First-principles data

formula; symmetry; case; method; remark; result; lab value
HfSiO4(1 1 0) surface; No. 216; film thickness 5.9 Å; hybrid DFT (HSE06); -; theoretical minimum vertical band gap 6.133 eV; -
ZrNbSn4S6Se6; P3m1; -; rSCAN; doubtful: it includes the strain energy of another functional's geometry; mixing enthalpy with respect to P3m1 NbSn2S3Se3 and P3m1 ZrSn2S3Se3 3.493 meV per atom; -
ε-FeSi-type NiSi(0 0 1) surface; -; film thickness 6.7 Å; DFT (LDA); -; work function 4.75 eV; NiSi (Pnma): work function = 4.84 eV
Sc3GaAl2N6; No. 12; -; DFT (PBEsol); -; cell volume per atom 9.9 A^3/atom; -
Hf3TiO8; I-42m; -; PBE0; doubtful: it includes the strain energy of another functional's geometry; mixing enthalpy with respect to P42/nmc HfO2 and P42/nmc TiO2 -31.66 meV per atom; -
rutile-type ZrO2; P42/mnm; neutral O vacancy, 24-atom cell, O-rich; DFT (PBEsol); -; E_f 6.84 eV; -
CrB-type NiB(0 0 1) surface; -; film thickness 6.0 Å; r2SCAN+rVV10; -; N(E) within ~0.2 eV of EF 0.331 states/eV per atom; -
ScAl2InN4; No. 65; -; optB88-vdW; -; cell volume per atom 10.7 A^3/atom; -
ZrTiP2Cl2; -; substitutional Ga impurity at the Ti site in a sheet, 1 out of 6; HSEsol; doubtful; IP 6.63 eV; -
β-Ti3Au; No. 223; substitutional Hf impurity at the Ti site, with 8.33% hafnium; DFT (r2SCAN); -; "cell length a 5.119 Å; average distance from the dopant site to its 14 nearest neighbors 2.996 Å; relative change in volume per atom 1.846 %"; -
Li7Sn2; No. 65; -; RPBE; -; N(E) within ~0.4 eV of EF 0.167 states/eV per atom; -
Ge3Sn(1 1 0) surface; No. 12; slab thickness 8.0 Å, H-passivated; PET-OMat-S (machine-learned potential); -; surface formation energy with respect to the bulk and H2 molecules 0.351 J/m²; -